Relaxed structures from a DFT study of a free-standing (101) film of 6 cation layers cut from tetragonal (P42/nmc) Hf0.5Zr0.5O2; indexed on a 3.6 × 3.6 × 5.2 Å cell, Hf and Zr in alternate planes, with 2 H2O taken up on each face, doped with 2 Gd for Hf and 1 O vacancy per 45 Å² cell

They can include metastable forms, forms that only their symmetry keeps from distorting, and reference structures, such as a clean host or a free molecule. Many lattices were held, and may come from another functional. Learned potentials proposed many of the starting structures, and made any amorphous part.

A film (2 Gd, 8 H, 10 Hf, 51 O and 12 Zr atoms), relaxed in r2SCAN+rVV10:
83
Lattice="7.1594 0 0 3.5797 6.2971 0 0 0 34.3" pbc="T T F"
H 1.813 2.355 6.992
H 5.395 2.359 6.992
O 1.817 1.476 7.379
O 5.399 1.478 7.374
H 3.6 0.109 7.625
H 7.185 0.109 7.627
O 3.603 6.215 8.574
O 7.186 6.215 8.573
O 5.396 3.673 8.978
O 8.975 3.672 8.98
Zr 1.816 1.385 9.381
Zr 5.396 1.384 9.376
Hf 3.606 4.409 9.675
Hf 7.185 4.41 9.676
O 3.607 2.188 10.08
O 7.184 2.187 10.083
O 5.396 5.827 10.448
O 8.972 5.828 10.45
O 3.605 4.328 11.668
O 7.184 4.328 11.669
O 1.817 1.668 11.99
O 5.392 1.667 11.996
Zr 5.394 5.682 12.509
Zr 8.972 5.684 12.512
Hf 3.605 2.463 12.594
Hf 7.184 2.461 12.596
O 3.602 0.213 13.141
O 7.185 0.22 13.12
O 5.394 3.809 13.444
O 8.971 3.807 13.443
O 3.605 2.34 14.623
O 7.182 2.338 14.632
O 5.385 5.948 14.929
O 8.981 5.954 14.926
Hf 3.601 0.474 15.531
Hf 7.185 0.477 15.529
Zr 5.392 3.649 15.499
Zr 8.976 3.642 15.498
O 3.599 4.49 16.134
O 7.186 4.521 16.07
O 1.83 1.77 16.396
O 5.377 1.765 16.394
O 3.589 0.321 17.6
O 7.196 0.33 17.56
O 5.421 3.913 17.865
O 8.941 3.894 17.878
Zr 1.812 1.613 18.471
Zr 5.388 1.612 18.451
Hf 3.597 4.741 18.473
Hf 7.183 4.755 18.451
O 3.613 2.521 18.971
O 7.168 2.429 19.146
O 5.322 6.009 19.348
O 9.034 6.019 19.312
O 7.2 4.624 20.462
O 3.553 4.553 20.586
O 5.306 1.818 20.824
O 1.895 1.888 20.796
Hf 7.176 2.691 21.391
Zr 5.388 5.84 21.392
Zr 8.99 5.873 21.372
Hf 3.615 2.713 21.463
O 7.203 0.526 21.788
O 3.591 0.368 22.132
O 5.521 3.938 22.223
O 8.759 3.974 22.28
O 3.519 2.699 23.499
O 7.231 2.446 23.635
O 9.237 5.977 23.79
O 5.154 6.021 23.904
Zr 8.898 3.84 24.305
Gd 3.611 0.576 24.404
Gd 5.383 3.801 24.44
Zr 7.178 0.696 24.66
O 7.322 4.707 25.204
O 1.85 1.936 25.524
O 5.289 1.757 25.597
O 3.393 4.338 25.584
H 3.335 5.001 26.307
H 5.559 1.549 26.502
H 1.937 2.168 26.453
O 7.114 0.346 26.749
H 0.73 0.407 27.308

A film (2 Gd, 8 H, 10 Hf, 51 O and 12 Zr atoms), relaxed in r2SCAN+rVV10:
83
Lattice="7.1594 0 0 3.5797 6.2971 0 0 0 34.4" pbc="T T F"
H 1.873 2.345 7.013
H 5.456 2.346 7.014
O 1.883 1.465 7.398
O 5.466 1.466 7.398
H 0.084 0.098 7.649
H 3.664 0.097 7.648
O 3.668 6.204 8.597
O 7.249 6.204 8.595
O 5.456 3.662 9
O 9.035 3.661 9.001
Zr 1.877 1.374 9.4
Zr 5.457 1.373 9.4
Hf 3.665 4.398 9.697
Hf 7.245 4.399 9.698
O 3.667 2.177 10.102
O 7.246 2.176 10.104
O 5.46 5.817 10.47
O 9.036 5.817 10.472
O 3.668 4.318 11.69
O 7.247 4.317 11.691
O 1.878 1.658 12.015
O 5.454 1.657 12.017
Zr 5.457 5.672 12.531
Zr 9.035 5.673 12.535
Hf 3.666 2.453 12.616
Hf 7.246 2.451 12.62
O 7.247 0.21 13.143
O 3.665 0.203 13.164
O 5.459 3.799 13.467
O 9.035 3.797 13.466
O 3.669 2.331 14.644
O 7.246 2.328 14.656
O 9.045 5.944 14.948
O 5.447 5.938 14.953
Zr 5.454 3.64 15.523
Zr 9.039 3.633 15.52
Hf 3.664 0.465 15.554
Hf 7.248 0.467 15.551
O 7.25 4.513 16.09
O 3.662 4.48 16.16
O 1.898 1.761 16.417
O 5.439 1.755 16.416
O 3.653 0.311 17.624
O 7.264 0.323 17.581
O 5.487 3.903 17.888
O 9.004 3.881 17.902
Zr 1.878 1.604 18.492
Zr 5.455 1.6 18.472
Hf 3.66 4.731 18.498
Hf 7.248 4.746 18.474
O 3.681 2.513 18.99
O 7.233 2.419 19.174
O 9.107 6.009 19.331
O 5.383 5.997 19.371
O 7.274 4.621 20.483
O 3.608 4.537 20.617
O 5.367 1.801 20.845
O 1.967 1.88 20.815
Hf 7.243 2.671 21.412
Zr 5.457 5.837 21.414
Zr 9.053 5.864 21.398
Hf 3.685 2.699 21.482
O 7.271 0.518 21.777
O 3.654 0.367 22.162
O 5.601 3.924 22.232
O 8.794 3.957 22.313
O 3.591 2.715 23.522
O 7.287 2.404 23.682
O 9.314 5.97 23.799
O 5.212 6.01 23.919
Zr 8.951 3.818 24.323
Gd 3.667 0.581 24.438
Gd 5.476 3.784 24.43
Zr 7.237 0.641 24.745
O 7.391 4.704 25.221
O 5.327 1.769 25.634
O 2.047 2.015 25.556
O 3.487 4.578 25.58
H 1.644 1.826 26.422
H 5.662 1.604 26.528
H 3.387 4.259 26.482
O 7.39 0.762 26.843
H 3.861 6.273 27.387

A film (2 Gd, 8 H, 10 Hf, 51 O and 12 Zr atoms), relaxed in r2SCAN+rVV10:
83
Lattice="7.1594 0 0 3.5797 6.2971 0 0 0 34.3" pbc="T T F"
H 1.872 2.349 6.983
H 5.454 2.351 6.984
O 1.875 1.469 7.368
O 5.457 1.471 7.367
H 0.084 0.099 7.619
H 3.661 0.098 7.618
O 3.663 6.206 8.567
O 7.244 6.206 8.566
O 5.453 3.665 8.974
O 9.033 3.665 8.975
Zr 1.874 1.378 9.371
Zr 5.454 1.377 9.368
Hf 3.663 4.401 9.67
Hf 7.243 4.402 9.671
O 3.664 2.179 10.072
O 7.243 2.178 10.074
O 5.455 5.821 10.443
O 9.031 5.821 10.445
O 3.664 4.32 11.663
O 7.242 4.32 11.664
O 1.875 1.662 11.989
O 5.451 1.662 11.991
Zr 5.453 5.676 12.504
Zr 9.031 5.678 12.507
Hf 3.663 2.457 12.591
Hf 7.242 2.454 12.595
O 3.661 0.206 13.137
O 7.243 0.213 13.117
O 5.454 3.804 13.442
O 9.031 3.802 13.441
O 3.665 2.334 14.62
O 7.242 2.331 14.63
O 5.444 5.943 14.929
O 9.04 5.949 14.926
Hf 3.661 0.469 15.532
Hf 7.243 0.471 15.53
Zr 5.45 3.645 15.497
Zr 9.034 3.638 15.495
O 3.659 4.485 16.132
O 7.245 4.515 16.07
O 1.891 1.766 16.396
O 5.437 1.762 16.394
O 3.65 0.316 17.6
O 7.257 0.325 17.561
O 5.48 3.909 17.867
O 9.002 3.891 17.88
Zr 1.875 1.61 18.47
Zr 5.45 1.608 18.452
Hf 3.657 4.737 18.475
Hf 7.243 4.751 18.453
O 3.675 2.516 18.973
O 7.231 2.426 19.147
O 5.384 6.007 19.35
O 9.096 6.016 19.315
O 7.261 4.62 20.464
O 3.616 4.549 20.588
O 5.37 1.817 20.826
O 1.958 1.886 20.8
Hf 7.239 2.689 21.394
Zr 5.451 5.837 21.394
Zr 9.054 5.872 21.376
Hf 3.678 2.71 21.466
O 7.266 0.522 21.79
O 3.654 0.366 22.135
O 5.583 3.936 22.226
O 8.822 3.973 22.283
O 3.582 2.697 23.502
O 7.294 2.443 23.637
O 9.301 5.977 23.793
O 5.219 6.02 23.908
Zr 8.961 3.839 24.308
Gd 3.676 0.574 24.409
Gd 5.446 3.799 24.442
Zr 7.242 0.694 24.666
O 7.385 4.705 25.208
O 1.914 1.936 25.527
O 5.352 1.756 25.602
O 3.457 4.341 25.585
H 3.398 4.999 26.311
H 5.623 1.551 26.507
H 1.997 2.167 26.456
O 7.178 0.348 26.755
H 0.793 0.406 27.317

A film (2 Gd, 8 H, 10 Hf, 51 O and 12 Zr atoms), relaxed in r2SCAN+rVV10:
83
Lattice="7.1594 0 0 3.5797 6.2971 0 0 0 34.1" pbc="T T F"
H 5.371 2.329 7.024
H 1.793 2.422 7.013
O 1.797 1.528 7.363
O 5.375 1.467 7.447
H 3.645 0.126 7.659
H 7.094 0.126 7.659
O 3.619 6.231 8.601
O 7.126 6.231 8.602
O 5.372 3.682 9.035
O 8.953 3.7 8.994
Zr 1.793 1.398 9.356
Zr 5.373 1.415 9.458
Hf 3.581 4.43 9.71
Hf 7.165 4.429 9.71
O 3.564 2.205 10.116
O 7.181 2.205 10.114
O 8.952 5.843 10.478
O 5.371 5.857 10.485
O 3.579 4.349 11.703
O 7.166 4.349 11.702
O 5.373 1.701 12.002
O 1.792 1.669 12.056
Zr 5.372 5.733 12.543
Zr 8.952 5.687 12.545
Hf 3.575 2.479 12.631
Hf 7.171 2.481 12.634
O 3.6 0.238 13.173
O 7.144 0.238 13.175
O 5.374 3.821 13.453
O 8.951 3.829 13.475
O 3.531 2.355 14.667
O 7.217 2.354 14.671
O 8.951 5.922 14.976
O 5.373 6.028 14.951
Zr 5.372 3.653 15.467
Hf 3.606 0.484 15.598
Hf 7.137 0.481 15.597
Zr 8.952 3.668 15.552
O 3.629 4.554 16.091
O 7.115 4.554 16.096
O 5.373 1.754 16.302
O 1.799 1.775 16.521
O 3.781 0.324 17.724
O 6.97 0.325 17.721
O 5.371 3.77 17.798
O 8.952 4.19 17.813
Zr 5.374 1.727 18.41
Hf 3.637 4.672 18.459
Hf 7.105 4.671 18.455
Zr 1.794 1.511 18.582
O 3.547 2.586 18.984
O 7.203 2.59 18.974
O 5.374 5.816 19.214
O 3.226 4.868 20.408
O 7.493 4.866 20.422
O 5.384 1.298 20.496
O 1.79 1.615 20.639
Zr 5.403 5.852 21.385
Gd 3.591 2.635 21.514
Gd 7.152 2.636 21.505
Zr 8.952 5.831 21.695
O 5.365 3.926 21.963
O 3.472 0.397 22.215
O 7.296 0.367 22.23
O 8.96 3.802 22.493
O 3.919 2.447 23.841
O 6.811 2.434 23.779
O 5.408 5.763 23.848
O 8.95 6.285 23.76
Hf 7.284 0.477 24.407
Hf 3.493 0.492 24.496
Zr 8.97 3.644 24.525
Zr 5.391 3.782 24.516
O 1.764 1.679 25.075
O 3.435 4.731 25.064
O 7.332 4.678 25.05
O 6.591 0.899 26.403
O 5.472 3.216 26.45
H 5.63 0.601 26.54
O 4.071 0.735 26.455
H 6.445 1.882 26.544
H 4.691 2.777 26.814
H 3.647 0.147 27.087

A film (2 Gd, 8 H, 10 Hf, 51 O and 12 Zr atoms), relaxed in r2SCAN+rVV10:
83
Lattice="7.1594 0 0 3.5797 6.2971 0 0 0 34" pbc="T T F"
H 5.508 2.347 7.003
H 1.926 2.361 7.001
O 1.924 1.478 7.378
O 5.506 1.469 7.391
H 0.125 0.107 7.633
H 3.725 0.106 7.632
O 3.722 6.211 8.58
O 7.29 6.211 8.579
O 5.509 3.667 8.99
O 9.085 3.67 8.982
Zr 1.928 1.378 9.379
Zr 5.507 1.381 9.395
Hf 3.717 4.404 9.68
Hf 7.298 4.407 9.682
O 3.714 2.184 10.085
O 7.3 2.183 10.093
O 5.505 5.823 10.457
O 9.084 5.821 10.456
O 3.711 4.324 11.673
O 7.297 4.325 11.677
O 1.931 1.66 12.005
O 5.507 1.663 11.994
Zr 5.51 5.676 12.519
Zr 9.092 5.668 12.52
Hf 3.72 2.461 12.608
Hf 7.299 2.457 12.591
O 0.139 0.209 13.146
O 3.723 0.211 13.138
O 5.494 3.802 13.447
O 9.09 3.798 13.455
O 3.718 2.335 14.644
O 7.281 2.34 14.62
O 5.512 5.935 14.926
O 9.089 5.93 14.928
Hf 3.723 0.46 15.51
Hf 7.301 0.475 15.524
Zr 5.519 3.629 15.509
Zr 9.087 3.644 15.522
O 3.729 4.508 16.112
O 7.299 4.492 16.134
O 5.526 1.738 16.386
O 1.881 1.754 16.377
O 3.687 0.33 17.543
O 7.285 0.321 17.604
O 5.512 3.846 17.867
O 9.105 3.896 17.879
Zr 1.942 1.52 18.434
Hf 3.749 4.73 18.444
Zr 5.532 1.58 18.452
Hf 7.303 4.76 18.512
O 3.725 2.453 19.08
O 7.326 2.486 19.087
O 5.553 5.934 19.266
O 8.955 6.015 19.302
O 3.691 4.612 20.514
O 1.95 1.717 20.705
O 7.244 4.544 20.724
O 5.543 1.894 20.811
Zr 3.702 2.681 21.278
Zr 7.426 2.594 21.37
Gd 9.073 5.858 21.526
Gd 5.473 5.766 21.553
O 7.325 0.66 22.289
O 9.193 3.651 22.38
O 3.687 0.71 22.536
O 4.835 3.716 22.703
O 7.139 2.816 23.615
O 9.264 5.856 24.007
O 5.294 5.837 24.155
Hf 7.27 0.882 24.361
Zr 8.941 3.83 24.386
Hf 3.686 0.461 24.591
Zr 5.485 3.786 24.559
O 2.16 1.9 24.724
O 5.219 1.796 25.113
O 7.285 4.726 25.264
O 3.585 4.071 25.61
H 3.633 4.97 26.023
O 0.34 0.359 26.388
H 2.08 0.532 26.813
O 3.068 0.653 26.836
H 6.819 0.654 26.999
H 3.177 1.605 26.965

A film (2 Gd, 8 H, 10 Hf, 51 O and 12 Zr atoms), relaxed in r2SCAN+rVV10:
83
Lattice="7.1594 0 0 3.5797 6.2971 0 0 0 34.1" pbc="T T F"
H 5.523 2.338 6.985
H 1.941 2.353 6.985
O 1.944 1.47 7.362
O 5.526 1.46 7.374
H 0.138 0.098 7.617
H 3.739 0.096 7.616
O 3.737 6.202 8.564
O 7.307 6.202 8.563
O 5.523 3.659 8.974
O 9.099 3.662 8.967
Zr 1.942 1.371 9.363
Zr 5.521 1.374 9.377
Hf 3.731 4.396 9.665
Hf 7.312 4.4 9.668
O 3.729 2.176 10.068
O 7.315 2.175 10.077
O 5.522 5.816 10.442
O 9.099 5.815 10.441
O 3.727 4.317 11.658
O 7.312 4.318 11.663
O 1.944 1.653 11.992
O 5.521 1.656 11.981
Zr 5.523 5.669 12.505
Zr 9.105 5.662 12.505
Hf 3.733 2.455 12.596
Hf 7.312 2.45 12.579
O 0.152 0.202 13.133
O 3.736 0.205 13.123
O 5.508 3.795 13.434
O 9.107 3.792 13.441
O 3.732 2.328 14.632
O 7.297 2.334 14.607
O 5.528 5.929 14.912
O 9.101 5.922 14.915
Hf 3.737 0.453 15.498
Hf 7.314 0.467 15.511
Zr 5.534 3.621 15.497
Zr 9.103 3.637 15.508
O 3.743 4.503 16.095
O 7.314 4.484 16.126
O 1.894 1.746 16.364
O 5.544 1.73 16.372
O 3.703 0.325 17.529
O 7.298 0.313 17.593
O 5.522 3.838 17.854
O 9.122 3.886 17.864
Zr 1.954 1.514 18.422
Zr 5.545 1.568 18.44
Hf 3.762 4.721 18.432
Hf 7.318 4.751 18.496
O 3.739 2.444 19.07
O 7.338 2.483 19.07
O 5.572 5.926 19.253
O 8.965 6.003 19.289
O 3.703 4.605 20.502
O 1.957 1.713 20.691
O 7.261 4.535 20.719
O 5.558 1.877 20.792
Zr 3.717 2.67 21.263
Zr 7.433 2.586 21.36
Gd 5.488 5.761 21.538
Gd 9.085 5.844 21.518
O 7.334 0.649 22.276
O 2.066 3.635 22.381
O 3.696 0.712 22.53
O 4.88 3.704 22.669
O 7.17 2.806 23.603
O 9.267 5.842 23.995
O 5.312 5.828 24.133
Hf 7.273 0.87 24.342
Zr 8.964 3.814 24.388
Zr 5.504 3.776 24.533
Hf 3.686 0.472 24.591
O 2.175 1.885 24.76
O 5.24 1.788 25.078
O 7.308 4.699 25.284
O 3.618 4.087 25.569
H 3.649 4.981 25.992
O 0.31 0.369 26.379
O 2.978 0.445 26.803
H 1.985 0.539 26.769
H 6.78 0.7 26.963
H 6.719 5.844 27.115

A film (2 Gd, 8 H, 10 Hf, 51 O and 12 Zr atoms), relaxed in r2SCAN+rVV10:
83
Lattice="7.1594 0 0 3.5797 6.2971 0 0 0 34.1" pbc="T T F"
H 5.448 2.311 7.003
H 1.867 2.388 7.006
O 5.447 1.445 7.419
O 1.863 1.496 7.361
H 3.711 0.103 7.641
H 7.182 0.102 7.642
O 3.682 6.205 8.586
O 7.21 6.206 8.584
O 5.447 3.657 9.009
O 9.027 3.673 8.979
Zr 1.867 1.372 9.356
Zr 5.448 1.385 9.428
Hf 3.656 4.403 9.69
Hf 7.238 4.403 9.688
O 3.644 2.18 10.093
O 7.25 2.179 10.096
O 5.446 5.826 10.463
O 9.024 5.816 10.463
O 3.655 4.322 11.685
O 7.236 4.321 11.68
O 1.87 1.653 12.032
O 5.446 1.67 11.986
Zr 5.449 5.686 12.521
Zr 9.025 5.665 12.527
Hf 3.657 2.455 12.607
Hf 7.24 2.457 12.616
O 7.228 0.218 13.128
O 3.667 0.203 13.163
O 5.456 3.798 13.453
O 9.014 3.804 13.464
O 3.648 2.337 14.629
O 7.246 2.332 14.66
O 5.432 5.948 14.931
O 9.043 5.929 14.953
Hf 7.237 0.466 15.534
Zr 5.445 3.641 15.497
Zr 9.026 3.646 15.533
Hf 3.661 0.466 15.553
O 7.22 4.529 16.069
O 3.671 4.469 16.178
O 1.922 1.75 16.42
O 5.398 1.762 16.39
O 7.226 0.344 17.546
O 3.701 0.292 17.641
O 5.506 3.859 17.903
O 8.964 3.936 17.866
Zr 5.428 1.631 18.448
Zr 1.858 1.571 18.466
Hf 3.669 4.724 18.49
Hf 7.219 4.742 18.503
O 3.625 2.54 18.905
O 7.249 2.431 19.175
O 5.339 5.985 19.308
O 9.206 6.012 19.333
O 7.306 4.746 20.574
O 3.642 4.503 20.668
O 5.227 1.735 20.848
O 2.047 1.741 20.992
Zr 9.05 5.855 21.326
Gd 7.226 2.676 21.508
Gd 5.465 5.826 21.553
Zr 3.637 2.697 21.709
O 7.063 0.445 22.385
O 9.089 4.072 22.493
O 3.911 0.209 22.589
O 5.378 3.761 22.689
O 3.233 2.339 23.84
O 7.464 2.616 23.943
O 5.381 6.031 24.32
Hf 7.196 0.717 24.483
Zr 9.073 3.779 24.459
O 9.264 5.756 24.52
Hf 3.835 0.431 24.598
Zr 5.621 3.741 24.665
O 5.404 1.786 25.208
O 7.263 4.661 25.4
O 3.744 4.029 25.825
H 3.741 4.837 26.363
O 0.584 0.772 26.523
O 3.049 1.207 26.528
H 2.039 1.085 26.692
H 3.345 2.117 26.69
H 7.1 1.197 27.097

A film (2 Gd, 8 H, 10 Hf, 51 O and 12 Zr atoms), relaxed in r2SCAN+rVV10:
83
Lattice="7.1594 0 0 3.5797 6.2971 0 0 0 34.2" pbc="T T F"
H 5.39 2.495 7.015
H 1.813 2.331 7.086
O 5.391 1.595 7.35
O 1.811 1.491 7.549
H 0.158 0.164 7.722
H 3.455 0.165 7.722
O 7.25 6.261 8.644
O 10.69 6.264 8.646
O 5.386 3.751 9.004
O 8.966 3.722 9.148
Zr 5.386 1.447 9.336
Zr 1.805 1.47 9.568
Hf 3.619 4.472 9.77
Hf 7.152 4.473 9.769
O 3.641 2.246 10.167
O 7.131 2.248 10.169
O 5.389 5.883 10.532
O 8.97 5.927 10.524
O 3.653 4.39 11.766
O 7.126 4.393 11.766
O 1.805 1.726 12.025
O 5.39 1.788 12.207
Zr 8.967 5.771 12.534
Zr 5.39 5.744 12.641
Hf 3.566 2.535 12.734
Hf 7.208 2.538 12.729
O 3.62 0.317 13.174
O 7.156 0.31 13.189
O 8.971 3.837 13.413
O 5.389 3.912 13.654
O 3.435 2.406 14.835
O 7.342 2.418 14.83
O 1.819 0.048 14.911
O 8.953 5.861 14.891
Zr 8.954 3.826 15.506
Hf 7.125 0.449 15.559
Hf 3.656 0.459 15.584
Zr 5.387 3.544 15.693
O 3.635 4.664 16.061
O 7.116 4.686 16.108
O 5.41 1.576 16.356
O 0.478 0.608 17.476
O 3.277 0.743 17.549
O 8.938 3.349 17.579
O 5.353 3.658 17.763
Zr 5.213 1.649 18.571
Gd 7.183 4.682 18.601
Gd 3.585 4.781 18.554
Zr 1.772 1.588 18.795
O 8.941 6.005 18.871
O 7.01 2.365 19.356
O 3.583 2.558 19.427
O 5.437 5.884 19.586
O 7.654 4.409 20.816
O 3.38 4.739 20.837
O 5.214 1.504 21.002
O 1.763 1.785 21.033
Hf 6.972 2.568 21.506
Hf 3.561 2.754 21.622
Zr 5.156 5.861 21.635
Zr 8.88 5.74 21.889
O 5.36 3.856 22.163
O 7.108 0.552 22.341
O 3.379 0.062 22.422
O 2.197 3.853 22.8
O 4.096 2.181 23.611
O 7.092 2.709 23.591
O 5.032 5.732 24.042
O 8.964 6.026 24.097
Zr 5.311 3.671 24.417
Hf 3.328 0.415 24.58
Hf 7.129 0.843 24.59
Zr 8.775 3.766 24.685
O 1.795 1.767 25.076
O 7.051 4.69 25.206
O 3.51 3.943 25.596
O 5.968 2.187 25.761
H 3.581 4.833 26.128
H 5.207 1.708 26.238
O 3.657 6.228 26.436
O 3.987 0.844 26.475
H 3.36 1.361 26.989
H 6.76 0.294 27.185

A film (2 Gd, 8 H, 10 Hf, 51 O and 12 Zr atoms), relaxed in r2SCAN+rVV10:
83
Lattice="7.1594 0 0 3.5797 6.2971 0 0 0 34.2" pbc="T T F"
H 5.402 2.497 7.019
H 1.83 2.311 7.073
O 5.393 1.594 7.348
O 1.817 1.477 7.547
H 0.172 0.156 7.719
H 3.459 0.157 7.719
O 7.265 6.251 8.638
O 10.695 6.255 8.641
O 5.396 3.745 9.003
O 8.975 3.713 9.148
Zr 5.395 1.438 9.333
Zr 1.814 1.465 9.566
Hf 3.628 4.465 9.768
Hf 7.162 4.467 9.767
O 3.65 2.238 10.164
O 7.14 2.241 10.168
O 5.399 5.877 10.529
O 8.978 5.92 10.522
O 3.663 4.384 11.764
O 7.134 4.386 11.765
O 1.816 1.72 12.024
O 5.399 1.781 12.206
Zr 8.976 5.764 12.533
Zr 5.4 5.737 12.639
Hf 3.576 2.529 12.734
Hf 7.218 2.531 12.727
O 3.629 0.311 13.172
O 7.166 0.303 13.186
O 8.981 3.831 13.411
O 5.396 3.905 13.652
O 3.444 2.4 14.834
O 7.351 2.412 14.828
O 1.829 0.042 14.908
O 8.962 5.855 14.889
Zr 8.963 3.82 15.504
Hf 7.134 0.443 15.555
Hf 3.665 0.453 15.582
Zr 5.397 3.537 15.69
O 3.644 4.658 16.058
O 7.125 4.68 16.106
O 5.42 1.57 16.354
O 0.488 0.602 17.472
O 3.287 0.738 17.547
O 8.946 3.343 17.576
O 5.361 3.652 17.76
Zr 5.22 1.643 18.569
Gd 7.192 4.676 18.598
Gd 3.594 4.776 18.55
Zr 1.78 1.583 18.791
O 8.95 5.999 18.867
O 7.019 2.359 19.352
O 3.59 2.553 19.423
O 5.446 5.878 19.582
O 7.664 4.402 20.811
O 3.388 4.734 20.832
O 5.222 1.498 20.996
O 1.771 1.779 21.028
Hf 6.98 2.561 21.501
Hf 3.569 2.748 21.617
Zr 5.163 5.855 21.631
Zr 8.888 5.734 21.884
O 5.369 3.85 22.157
O 7.116 0.546 22.336
O 3.387 0.056 22.416
O 2.206 3.847 22.796
O 4.105 2.174 23.606
O 7.1 2.702 23.586
O 5.04 5.726 24.035
O 8.973 6.02 24.091
Zr 5.32 3.664 24.411
Hf 3.337 0.409 24.573
Hf 7.137 0.837 24.586
Zr 8.784 3.759 24.68
O 1.804 1.76 25.07
O 7.06 4.684 25.199
O 3.518 3.936 25.592
O 5.977 2.181 25.757
H 3.589 4.827 26.124
H 5.215 1.702 26.232
O 3.665 6.222 26.432
O 3.996 0.839 26.468
H 3.368 1.356 26.98
H 6.769 0.288 27.181

A film (2 Gd, 8 H, 10 Hf, 51 O and 12 Zr atoms), relaxed in r2SCAN+rVV10:
83
Lattice="7.1594 0 0 3.5797 6.2971 0 0 0 34.2" pbc="T T F"
H 1.76 2.391 7.03
H 5.391 2.507 7.023
O 5.352 1.609 7.363
O 1.773 1.54 7.473
H 3.491 0.185 7.663
H 7.241 0.219 7.692
O 3.617 0.003 8.603
O 7.105 0.013 8.628
O 5.374 3.782 8.997
O 8.948 3.759 9.058
Zr 5.365 1.474 9.355
Zr 1.789 1.503 9.486
Hf 3.588 4.497 9.704
Hf 7.16 4.515 9.745
O 3.606 2.279 10.137
O 7.13 2.294 10.107
O 5.396 5.912 10.488
O 8.892 5.944 10.507
O 3.567 4.45 11.677
O 7.153 4.407 11.765
O 1.756 1.791 11.975
O 5.409 1.761 12.105
Zr 5.366 5.778 12.537
Zr 8.942 5.807 12.562
Hf 3.582 2.56 12.661
Hf 7.172 2.553 12.654
O 3.549 0.37 13.028
O 7.186 0.314 13.262
O 5.215 3.93 13.502
O 9.077 3.88 13.488
O 3.595 2.372 14.721
O 7.141 2.64 14.685
O 8.751 5.921 14.993
O 5.574 5.894 15.113
Zr 8.945 3.742 15.516
Zr 5.4 3.781 15.539
Gd 7.154 0.554 15.667
Hf 3.602 0.621 15.794
O 3.544 4.549 16.298
O 5.322 1.853 16.506
O 7.216 4.444 16.526
O 1.868 1.867 16.553
O 3.791 0.394 17.976
O 5.319 3.867 17.961
O 6.937 0.431 18.09
O 8.975 4.082 18.388
Zr 5.319 1.806 18.534
Hf 7.074 4.702 18.654
Zr 3.638 4.793 18.672
Gd 1.805 1.705 18.752
O 6.973 2.678 19.396
O 3.723 2.711 19.602
O 5.547 5.806 19.638
O 3.276 5.256 20.643
O 5.333 1.367 20.93
O 7.629 4.568 20.878
O 1.7 1.817 21.123
Hf 6.972 2.619 21.488
Zr 5.115 5.889 21.644
Hf 3.601 2.402 21.746
Zr 8.926 5.761 21.935
O 5.24 3.833 22.07
O 3.38 0.337 22.381
O 7.132 0.638 22.491
O 2.456 3.886 22.771
O 7.177 2.874 23.563
O 4.315 2.127 23.727
O 5.13 5.752 24.027
O 8.997 6.001 24.142
Zr 5.381 3.724 24.435
Hf 7.209 0.925 24.582
Zr 8.86 3.837 24.647
Hf 3.408 0.427 24.654
O 1.867 1.817 25.012
O 7.122 4.724 25.277
O 3.575 3.956 25.608
O 6.089 2.235 25.79
H 3.654 4.863 26.12
H 5.327 1.759 26.252
O 3.773 6.245 26.4
O 4.022 0.942 26.52
H 3.453 1.57 26.973
H 6.939 0.326 27.177
